elementary step Ru(C6H6)(chd)(ads) → Ru(cyclo[CCHCHCHCHCH])(chd)(ads) + H(ads) on CN-precovered Ru(0001) (2.5 CN per nm²), 1.59 nm² cell, chd: 1,3-cyclohexadiene by harmonic transition-state theory on RPBE//rev-vdW-DF2 (remark: an adsorbate's ring lies on the surface, and has nearly left its metal) → log10 of the backward rate constant in s⁻¹ (300 °C, per site at unit coverages) -7.9
reaction Mo(PhMe)2* → Mo(cyclo[C(CH2)CHCHCHCHCH])(PhMe)* + H* on Mo(110) by harmonic transition-state theory on optB88-vdW//rev-vdW-DF2 (remark: the same calculation in rev-vdW-DF2 missed its lab check on barriers; an adsorbate's ring lies on the surface, and has nearly left its metal) → log10 of the backward rate constant in s⁻¹ (300 °C, per site at unit coverages) -18.6